Calculated properties

[r2SCAN+rVV10] vacancy-ordered double perovskite Rb2SnBr6 (space group Fm-3m): bromine 4p band centre (filled states only, valence band top at zero) = -1.36 eV
[r2SCAN+rVV10] RbLaNb₆Cl₁₈ (space group R3): niobium 4d band centre (filled states only, valence band top at zero) = -3.21 eV, number of 3p electrons per chlorine atom in filled states = 5.3, chlorine 3p band centre (filled states only, valence band top at zero) = -4.36 eV
[DFT (r2SCAN)] La2AgGaS5 (space group Cmc21): gallium 4s band centre (filled states only, valence band top at zero) = -7.68 eV, number of 4p electrons per gallium atom in filled states = 1.7, number of 3p electrons per sulfur atom in filled states = 4.7, sulfur 3p band centre (filled states only, valence band top at zero) = -2.39 eV
[DFT (r2SCAN)] BiMnS₂Cl (space group Pnma): sulfur 3p band centre (filled states only, valence band top at zero) = -2.76 eV, number of 3p electrons per chlorine atom in filled states = 5.6, chlorine 3p band centre (filled states only, valence band top at zero) = -3.27 eV
[r2SCAN+rVV10] ZnGa₂Te₂Se₂ (space group P1): tellurium 5s band centre (filled states only, valence band top at zero) = -10.83 eV, number of 5p electrons per tellurium atom in filled states = 4.4, tellurium 5p band centre (filled states only, valence band top at zero) = -2.29 eV, number of 4p electrons per selenium atom in filled states = 4.6, selenium 4p band centre (filled states only, valence band top at zero) = -2.84 eV
[r2SCAN+rVV10] LiBaInSb₂ (space group I4̄m2): antimony 5s band centre (filled states only, valence band top at zero) = -9.17 eV, number of 5p electrons per antimony atom in filled states = 4.2, antimony 5p band centre (filled states only, valence band top at zero) = -2.36 eV
[r2SCAN+rVV10] CsCdScSe3 (space group P21/m): selenium 4p band centre (filled states only, valence band top at zero) = -1.84 eV
[r2SCAN+rVV10] SrLaAgS₃ (space group Cmcm): sulfur 3p band centre (filled states only, valence band top at zero) = -1.93 eV
[r2SCAN+rVV10] CsEuI₂Cl (space group P4/mbm): iodine 5p band centre (filled states only, valence band top at zero) = -4.09 eV, number of 3p electrons per chlorine atom in filled states = 5.5, chlorine 3p band centre (filled states only, valence band top at zero) = -4.92 eV
[r2SCAN+rVV10] Ba₂Cu₂NpSe₅ (space group C2/m): neptunium 5f band centre (filled states only, valence band top at zero) = -1.11 eV, number of 4p electrons per selenium atom in filled states = 4.9, selenium 4p band centre (filled states only, valence band top at zero) = -2.74 eV
[r2SCAN+rVV10] Fr₂LaAgBr₆ (space group Fm3̄m): bromine 4p band centre (filled states only, valence band top at zero) = -1.87 eV
[r2SCAN+rVV10] Cu₃Ga₃Te₄Se₂ (space group Cc): tellurium 5s band centre (filled states only, valence band top at zero) = -11.85 eV, number of 5p electrons per tellurium atom in filled states = 4.4, tellurium 5p band centre (filled states only, valence band top at zero) = -3.41 eV, number of 4p electrons per selenium atom in filled states = 4.6, selenium 4p band centre (filled states only, valence band top at zero) = -4.07 eV
[r2SCAN+rVV10] TlZnInI₄ (space group P2₁/m): indium 5s band centre (filled states only, valence band top at zero) = -2.64 eV, number of 5p electrons per indium atom in filled states = 0.9, number of 5p electrons per iodine atom in filled states = 5.4, iodine 5p band centre (filled states only, valence band top at zero) = -1.84 eV
[r2SCAN+rVV10] KTlAgI₃ (space group P2₁/m): silver 4d band centre (filled states only, valence band top at zero) = -2.89 eV, number of 5p electrons per iodine atom in filled states = 5.5, iodine 5p band centre (filled states only, valence band top at zero) = -1.27 eV
[r2SCAN+rVV10] ZnIn2SnSb4 (space group I-42m): tin 5s band centre (filled states only, valence band top at zero) = -7.99 eV, number of 5p electrons per tin atom in filled states = 2.4, number of 5s electrons per antimony atom in filled states = 1.6, antimony 5s band centre (filled states only, valence band top at zero) = -9.44 eV, number of 5p electrons per antimony atom in filled states = 3.7, antimony 5p band centre (filled states only, valence band top at zero) = -2.66 eV
[r2SCAN+rVV10] La₂ZrTe₅ (space group Pnma): tellurium 5s band centre (filled states only, valence band top at zero) = -11.05 eV, number of 5p electrons per tellurium atom in filled states = 4.4, tellurium 5p band centre (filled states only, valence band top at zero) = -2.69 eV